formula  case  method  remark  nuclear quadrupole interaction constant C_Q(¹¹⁵In) [MHz]  electric-field-gradient (EFG) asymmetry η
low-density amorphous InGaZnO4 (5.53 g/cm³)  In atom (bonded to 5 O; 3.30 Å from the defect) at an O vacancy (charge 0; the missing O was bonded to 2 Ga and 3 Zn; nearest metals Zn at 1.7 Å, Ga at 1.7 Å, Ga at 2.3 Å, Zn at 2.4 Å and Zn at 2.5 Å)  DFT-r2SCAN  such values missed their lab check, which had only other elements; a learned potential made the glass  164  0.41